DFT-r2SCAN run on ThCr2Si2-type SrRh2As2(001) surface finished: surface energy = 0.67 J m-2
DFT-r2SCAN run on Mn3Os13(111) surface (space group Amm2) finished: surface energy = 2.63 J m-2